DFT results

PBEsol run on α-cristobalite SiO₂(101) surface with 4.9 single silanol groups per nm², band of the Si-O stretch of OH bonded to Mo and Si (one mode per cell) at the reacting site after the step O-MoOCl3* + H → O-MoOCl2* + HCl (earlier: MoOCl4 binds at O-H and loses Cl as HCl), 1.6 nm² cell (remark: such values missed their lab check in r2SCAN+rVV10; the product may have lower forms; less sure, as it couples to atoms that were held) finished: harmonic normal-mode frequency = 820 cm-1